- GaRa3N3 (P4/mmm): r²SCAN modulus of rigidity 23 GPa, Young's modulus 60 GPa
- LiGe3P3 (I4/m): r2SCAN+rVV10 modulus of rigidity 15 GPa, Young's modulus 37 GPa
- Al2Pt2Co (I4/mmm): GGA-PBEsol modulus of rigidity 73 GPa, Young's modulus 196 GPa
- Ni9Pd2B10 (C2/m): r²SCAN modulus of rigidity 99 GPa, Young's modulus 264 GPa
- Ru4Ti5 (P-3m1): r²SCAN modulus of rigidity 106 GPa, Young's modulus 271 GPa
- GeSb2Se4 (R3m): r2SCAN+rVV10 modulus of rigidity 23 GPa, Young's modulus 57 GPa
- AlLuO3 (R3c): r²SCAN modulus of rigidity 111 GPa, Young's modulus 272 GPa
- hexagonal NiMg2: r²SCAN modulus of rigidity 31 GPa, Young's modulus 81 GPa
- Zr2LuAs3 (Fmmm): r²SCAN modulus of rigidity 66 GPa, Young's modulus 166 GPa
- AgCd2AlS4 (I-42m): r²SCAN modulus of rigidity 19 GPa, Young's modulus 52 GPa
- CaGdAlO4 (Cmcm): r²SCAN modulus of rigidity 112 GPa, Young's modulus 278 GPa
- Al2RuNi (Fm-3m): r²SCAN modulus of rigidity 101 GPa, Young's modulus 259 GPa
- Rh3RuP3 (Pnma): r²SCAN modulus of rigidity 67 GPa, Young's modulus 183 GPa
- Al3PSe3 (Pmm2): r2SCAN+rVV10 modulus of rigidity 29 GPa, Young's modulus 74 GPa
- Re2VN2 (P6_3/mmc): r²SCAN modulus of rigidity 252 GPa, Young's modulus 625 GPa
- Sc3CsTe4 (P-3m1): r2SCAN+rVV10 modulus of rigidity 25 GPa, Young's modulus 63 GPa
- BaThSbS (P4/nmm): r2SCAN+rVV10 modulus of rigidity 31 GPa, Young's modulus 81 GPa
- Al4Ir3CoY4 (Pm): r²SCAN modulus of rigidity 42 GPa, Young's modulus 113 GPa
- Cs2SnI6O18 (R-3): r²SCAN modulus of rigidity 19 GPa, Young's modulus 47 GPa
- HfIn4Sc7Lu8N20 (R3m): r²SCAN modulus of rigidity 135 GPa, Young's modulus 331 GPa
- Cr8Al7TlSb8O48 (Cmm2): r²SCAN modulus of rigidity 108 GPa, Young's modulus 281 GPa
- Mn2Ho5O12 (C2/m): r2SCAN+U modulus of rigidity 80 GPa, Young's modulus 208 GPa
- NaBC7 (Pmm2): r²SCAN modulus of rigidity 82 GPa, Young's modulus 200 GPa
- Co2Mo2W3Sc4Li2Na (P4/mmm): GGA-PBEsol modulus of rigidity 37 GPa, Young's modulus 93 GPa